Computed values

According to RPBE on rescaled r2SCAN geometries, cleavage along the (111) plane of Cu$_3$Au (space group Pm-3m) (L1₂ structure, mixed Cu and Au termination on both sides, cut across a 2.16 Å interlayer gap) (remark: not checked against measurements) has an ideal work of separation to form two surfaces relaxed with (1×1) periodicity of 1.814 J/m2, a rigid decohesion energy (sum over both surfaces, no relaxation) of 1.849 J/m2 and a maximum traction under rigid separation (estimated at the r2SCAN peak-traction opening) of 15.0 GPa.

According to r2SCAN ΔSCF on r2SCAN+rVV10 geometries, a surface Ir atom (bonded to 9 Ir, and to C and Cr of the adsorbate; 1.2 Å below the adsorbate-free surface's top heavy atom) beside reacted Cr(CO)6 (split into C4CrO4 (on Ir), CO2 (with O from the slab, with no bond to the surface) and CO (on Ir)) on (111) surface of iridium with 25% of its fcc hollows occupied by oxygen in a 2×2 superstructure (adsorption density 0.98 nm⁻²) (remark: its lab check passed, but had no case like this; other products may be lower) has an Ir 4f7/2 core-level binding energy relative to E$_F$ (calibrated against one experimental peak) of 60.75 eV, a XPS chemical shift of Ir 4f7/2 from the substrate component of -0.06 eV, an initial-state contribution to the Ir 4f7/2 core-level shift relative to the substrate peak of -0.19 eV and a final-state (screening) contribution to the Ir 4f7/2 binding energy shift from the substrate line of 0.13 eV.

According to rev-vdW-DF2, the band of the C-C stretch of CH3 bonded to C (2 modes per cell) at the reacting site after the step O-H* + AlEt3 → O-AlEt2* + C2H6 on OH-covered monoclinic HfO$_2$(-111) (2.3 terminal OH nm⁻², 2.3 bridging OH nm⁻²) (simulation cell of 1.3 nm²) (remark: the product may have lower forms) has a bond length averaged over the stretching bonds of 1.538 Å.

According to r2SCAN meta-GGA, the C-vacancy pair (CB–VN) in hexagonal boron nitride (at the measured lattice, charge 0, atom: C with 2 N at 1.38 Å, part of the defect) (remark: the vacancy's electrons may be shared out unevenly) has a C Bader charge q (ground state) of 0.89 e.

At the rev-vdW-DF2//r2SCAN+rVV10 level, the ligand transfer O* + GeF4 → O-GeF3* + F*, which hands F to a top Zn atom (originally bonded to 3 O) on clean w-ZnO(10-10) (cell area 1.34 nm²) (remark: not checked against measurements) shows a pre-reaction adsorption energy, negative for a bound state of -2.13 eV and a reaction energy relative to the separated reactants of -1.85 eV.

At the HISS level, an N vacancy near the interface of SiO2 on the polar faces of Al0.25Ga0.75N (0.7 Å into the Al0.25Ga0.75N from interface 2, the N face, (000-1), of Al0.25Ga0.75N against SiO2, at a site bonded to 1 Al + 2 Ga + 1 Si) (remark: one site in one model; the defect moves or rebonds away from this site; includes a wider rearrangement of the stack; the same calculation in HSE06 missed its lab check) shows an ε(+3/+1) − E$_{VBM}$, Al$_{0.25}$Ga$_{0.75}$N of 1.69 eV.

At the harmonic transition-state theory on rev-vdW-DF2 level, Ru(cyclo[CCHCHCHCHCH])(chd)* → Ru(chd)* + cyclo[CCHCHCHCHCH]* on Ru(10-15) (chd: 1,3-cyclohexadiene) (remark: this method missed its lab check on barriers; an adsorbate's ring lies on the surface, and has nearly left its metal) shows a decadic logarithm of the forward rate coefficient in s⁻¹ at 200 °C of -2.5, a decadic logarithm of the forward rate coefficient in s⁻¹ at 300 °C of 0.2 and a decadic logarithm of the forward rate coefficient in s⁻¹ at 400 °C of 2.1.

According to HSE06 on r2SCAN geometries, Al_Cd at the Te core of the 30° Shockley partial dislocation in cadmium telluride (space group F-43m) (Burgers vector 1/6⟨112⟩, line direction ⟨110⟩, glide plane (111), lowest-energy core found, one defect per 18.5 Å of line) (remark: not checked against measurements) has an equilibrium charge state q at the dislocation core for E$_F$ = E$_{VBM}$ + 57% of E$_g$ of 1 e and an equilibrium charge state q in the bulk for E$_F$ = E$_{VBM}$ + 57% of E$_g$ of 1 e.

At the r2SCAN meta-GGA level, one added atom of magnesium in tungsten disilicide (space group I4/mmm) (on a Si site, having kicked out the Si atom) shows a magnetic moment on the Mg atom of 0 μB, a trace of the relaxation volume tensor of 22.4 Å³, a d$_{min}$(Mg-Si) of 2.24 Å and a d$_{min}$(Mg-W) of 2.49 Å.

At the r2SCAN+rVV10//rev-vdW-DF2 level, solid C7H21B3ClN5 (SMILES CN(C)B1N(C)B(Cl)N(C)B(N(C)C)N1C) (molecular crystal, sp. gr. P21/c, Z(primitive) = 4) (remark: the same calculation in rev-vdW-DF2 missed its lab check on differences between like compounds) shows a vibrationless sublimation energy Δ$_{sub}$E at 0 K of 119.3 kJ mol⁻¹ and an enthalpy of sublimation at 298 K, estimated as the static sublimation energy minus 2RT of 114.4 kJ mol⁻¹.

At the HSE06 hybrid DFT level, the Bi–vacancy pair (E center) (BiGe–VGe) in diamond-cubic germanium (space group Fd-3m) (at the measured lattice, charge -2, spin 1/2, about Cs symmetry, nucleus: Ge with 3 Ge at 2.47 to 2.52 Å, with the most spin, mean of 2 alike) (remark: probably depends on the cell's size; sensitive to the k-mesh; the isotropic part lacks core polarization) shows a ⁷³Ge hyperfine principal value A$_1$ (ordered by increasing magnitude) of -129 MHz, a ⁷³Ge A-tensor principal component (second largest in magnitude) of -130 MHz and a largest-magnitude principal value of the ⁷³Ge hyperfine tensor of -151 MHz.

At the DD-RSH-CAM level, K on Cd's site in Mg3CdTe4 (space group P-43m) (an ordered alloy) (remark: not converged with the cell's size; a lower state may be missing; this method missed its lab check on levels) shows a no-phonon line energy for electron trapping by the defect in charge state 0 of 2.54 eV, a reorganization energy for electron capture by the q = 0 defect of 0.33 eV, an average phonon energy ⟨ħω⟩ for electron trapping at a defect of charge 0 of 23 meV, a classical CC-diagram barrier to nonradiative electron trapping by a defect of charge 0 of 3.69 eV, a luminescence peak if a centre of charge 0 captures an electron radiatively of 2.21 eV and a FWHM at 300 K of the luminescence from electron capture by a centre of charge 0 of 0.32 eV.

According to HSE06 on r2SCAN geometries, cubic BN (F-43m) with Ge on 3.12% of the N sites (2.7×10²¹ cm⁻³) (periodic array of neutral dopants, at the undoped r2SCAN lattice, site symmetry 3m, no spin-orbit coupling) (remark: not checked against measurements; another form is close in energy, and other methods may prefer it; one dopant per cell can't show mixed charge states) has a no. of free carriers per dopant (host conduction or valence band) of 0.00.

According to RPBE on rescaled r2SCAN geometries, the substitutional-interstitial V-O pair (V on the Cu site) in copper (space group Fm-3m) (108-site supercell, pair separation 1.80 Å, 4 common host neighbors, O coordinated by 5 Cu) (remark: not checked against measurements) has a binding energy of the complex (positive if association is favoured) of 1.065 eV.

According to ωB97M-V/SMD//B3LYP-D4, the second intermediate in the aqueous cleavage of the Si-Ge bond of Si(OH)-Ge at a corner of a ten-atom cage cut from silicon and capped with H, as on a (111) face, with Si elsewhere (a cluster model of SiGe) by F⁻ (3 further explicit waters, etchant at 1 mol/L, associative path; at this point: with the bond broken and a new group on the center) has a WBI(Si–Ge_leaving) of 0.26, an intrinsic atomic orbital (IAO) charge on the Si center of 1.05 e, an IAO partial charge of the leaving germanium atom of -0.33 e and a Wiberg index of the Si–F bond just formed of 0.51.

At the PBEsol ΔSCF on r2SCAN+rVV10 geometries level, a C atom (bonded to H, 2 C and Hf; one of 5 alike) of intact adsorbed HfCp(NMe2)3 on clean (111) surface of platinum (adsorption density 0.94 nm⁻²) (remark: not checked against measurements; the hole is probably overscreened in this small cell; a charge-transfer final state, so the main line may lie higher) shows a core-level C 1s binding-energy shift (relative to C bonded to H, 2 C and Hf in gaseous HfCp(NMe2)3, after adding the adsorbate-free surface's work function) of 0.99 eV.

At the r2SCAN meta-GGA level, cleavage along the (0001) plane of rhenium (space group P6$_3$/mmc) (remark: this method missed its lab check; in r2SCAN the structure is unstable, or nearly so, even before it's strained; may depend on the slab's thickness; leaves out plastic flow and lattice trapping) shows a critical mode-I stress intensity factor from the Griffith criterion of 1.76 MPa m^0.5.

At the r2SCAN with a full core hole level, an O atom (neighbours Ga at 1.90 Å (which has 4 O), Ga at 2.02 Å (6 O), In at 2.08 Å (5 O), In at 2.49 Å (6 O)) in amorphous InGaO_x (In/Ga = 1/2) (no defects, quench #6, broadening = 1 eV, energy calibrated to expt. ZnO peak) (remark: not checked against measurements; a learned potential made the glass) shows an O K-edge XAS peak cross-section (1st of 3 peaks) of 1.18 Mb, an O K-edge absorption cross section at the 2nd of 3 peaks of 0.82 Mb and an O K-edge absorption cross section at the 3rd of 3 peaks of 0.89 Mb.

At the binary-encounter-Bethe (BEB) theory on G0W0 levels//ωB97X-D3(BJ) level, gaseous SeMe(SiH3) (name: methyl(silyl)selenium) (remark: not checked against measurements) shows a total ionisation cross section σ$_{ion}$ for 10 eV electrons of 0.297 Å², a total ionisation cross section σ$_{ion}$ for 12 eV electrons of 0.977 Å², a total ionisation cross section σ$_{ion}$ for 15 eV electrons of 2.72 Å², a total ionisation cross section σ$_{ion}$ for 20 eV electrons of 5.86 Å², a total ionisation cross section σ$_{ion}$ for 30 eV electrons of 9.86 Å² and a total ionisation cross section σ$_{ion}$ for 50 eV electrons of 12.3 Å².

According to HSE06 hybrid DFT, In-site Nb in free-standing InSe single layer has a preferred charge state when the Fermi level lies at the middle of the band gap of 0.00 e, a highest thermodynamically stable charge state of 1 e and a minimum stable defect charge q$_{min}$ of 0.00 e.

At the LAK on r2SCAN geometries level, an O atom (bonded to 3 Ga; 2.61 Å from the defect) at an O vacancy (charge 0; the missing O was bonded to 2 Ga and 1 Zn; nearest metals Ga at 1.2 Å, Ga at 1.5 Å, Zn at 2.7 Å, Ga at 3.5 Å and Zn at 3.6 Å) in amorphous GaZnO_x (Ga/Zn = 2/1) (remark: such values missed their lab check; a learned potential made the glass; includes a lasting rearrangement of the glass) shows a ¹⁷O quadrupole coupling constant (C_Q) of 5.09 MHz.

At the PBEsol on HSE06 geometries level, Co on Al's site in wurtzite AlN (space group P63mc) (charge 0, spin 2, about Cs symmetry, nucleus: Al with 4 N at 1.89 to 1.90 Å, 3.11 Å from the atom with the most spin, mean of 2 alike) (remark: not a gapped ground state in this method; the sign means little, as η is near 1) shows a ²⁷Al C$_Q$ of 1.30 MHz.

According to r2SCAN+rVV10, a surface O atom (bonded to Ga and In, and to Sn of the adsorbate; 1.2 Å below the adsorbate-free surface's top heavy atom) beside the adsorbed product of the step O-SnMe3* + H2O → O-SnMe2(OH)* + CH4 (earlier: SnMe4 binds at O-H and loses Me as CH4) on amorphous InGaZnO$_4$ bearing 6.9 OH groups per square nanometer (adsorption density 0.86 nm⁻²) (remark: one small patch, and a learned potential made the glass; the surface is metastable, as it has a lower form; the product may have lower forms) has an O-Ga bond distance of 1.86 Å, an O-In bond distance of 2.17 Å and a bond length between surface O and adsorbate Sn of 2.03 Å.

At the r2SCAN meta-GGA level, an In atom (bonded to 5 O; to 6 O without the defect; 3.58 Å from the defect) at interstitial H (charge +1; as a hydroxyl; nearest metals Ga at 2.4 Å, Ga at 2.4 Å, Ga at 2.7 Å, In at 3.1 Å and Ga at 3.1 Å) in amorphous multicomponent oxide with In, Ga and Zn cations in a mole ratio of 1:4:1 (remark: such values missed their lab check, which had only other elements; a learned potential made the glass) shows an indium-115 quadrupolar coupling C_Q of 186 MHz and a quadrupole asymmetry parameter η of 0.87.

At the PBEsol ΔSCF on r2SCAN geometries level, Al on Zr's site next to Ge on Zr's site in monoclinic ZrO2 (space group P21/c) (charge -3, atom: O with 1 Al at 1.90 Å, 1 Ge at 2.01 Å and 1 Zr at 2.09 Å, 1.9 Å from the defect) (remark: such values missed their lab check) shows an O 1s core-level shift relative to the same site in the perfect crystal of -0.75 eV and an O 1s XPS chemical shift vs. the mean of all oxygen sites in the defect-free crystal of -0.97 eV.

At the BEEF-vdW on rev-vdW-DF2 geometries level, an ordered monolayer of the thiol C11H24OS (R-SH → RS* + ½ H2, R = 11-hydroxyundecyl) on bare Al(111) (4.15 molecules per nm², 2 per cell) (remark: not checked against measurements) shows a work function Φ of the uncoated substrate of 4.27 eV.

According to r2SCAN+rVV10, anatase TiO$_2$ (101) (bulk I41/amd, free-standing slab, 6 cation layers) (2 × 1 lateral supercell, no passivation, La_Ti ×1 and F_O ×1 per 39 Å² cell, dopants in the second cation plane) (remark: not checked against measurements) has a closest La···F contact distance of 2.31 Å and a change in bond vectors far from the dopant atoms (mean) of 0.02 Å.

According to LC-ωPBE-D3(BJ)/SMD//B3LYP-D4 with no outer waters, the aqueous conversion of [Ti(HPO4)2(OH)2(H2O)]²⁻ (distorted octahedral, singlet, ligand bound by 3 phosphoryl O, protonated at phosphoryl O ×2) to [Ti(HPO4)2(OH)2]²⁻ (trigonal bipyramidal, singlet, ligand bound by 3 phosphoryl O, protonated at phosphoryl O ×2) (balanced by liquid water; ligand, in any protonation state: phosphate) (remark: not checked against measurements) has a standard Gibbs free energy change at 25 °C of -6.4 kJ mol⁻¹.

According to HSE06-D3(BJ), the band of the Si-O stretch of OH bonded to Hf and Si (one mode per cell) at the reacting site before the step O-HfBr3* + NH3 → O-HfBr2(NH2)* + HBr (earlier: HfBr4 binds at O-H and loses Br as HBr) on low-cristobalite SiO$_2$(101) (single-silanol coverage: 4.9 nm⁻²) (simulation cell of 1.6 nm²) has a bond length averaged over the stretching bonds of 1.674 Å.

According to GGA-PBEsol, cobalt (space group P6$_3$/mmc) (tensile loading in the [2-1-13] direction, uniaxial stress state) has a [01-10] lateral strain at a longitudinal tensile strain of 1% of -0.2 %, a [01-10] lateral strain at a longitudinal tensile strain of 2.5% of -0.5 %, a [01-10] lateral strain at a longitudinal tensile strain of 5% of -0.9 % and a [01-10] lateral strain at a longitudinal tensile strain of 7.5% of -0.9 %.

According to r2SCAN+rVV10, an O atom (in C3H7O; bonded to C, and to Si of the surface) of reacted iPrOH (split into C3H7O (on Si) and H (on N)) on bare β-Si3N4(0001) (coverage 0.67 per nm²) (remark: the surface is metastable, as it has a lower form; other products may be lower) has an O-C bond distance of 1.44 Å, an O(adsorbate)-Si(surface) bond distance of 1.60 Å and a height above the topmost non-hydrogen atom of the adsorbate-free surface of 1.2 Å.

At the level of a collision-limit estimate on ωB97M-V//PBE0-D3(BJ), the gas-phase reaction [Ca(Me-amd)2]2 → 2 Ca(Me-amd)2 (Me-amd: N,N'-dimethylacetamidinato) (remark: not checked against measurements) shows an upper limit of log10 k∞ (k∞ in s⁻¹) at 200 °C of -1.2, an upper limit of log10 k∞ (k∞ in s⁻¹) at 300 °C of 2.3 and an upper limit of log10 k∞ (k∞ in s⁻¹) at 400 °C of 4.8.